First-principles data

formula  symmetry  case  theory  remark  result
monoclinic C3N2H4I  C2/m, #12  2D form, N = 2 layers  MS1  -  calculated band-gap energy 2.96 eV
NaBaSrO6At  F-43m  -  mTASK  doubtful  orientationally averaged effective hole mass (harmonic average) 1.636 m_e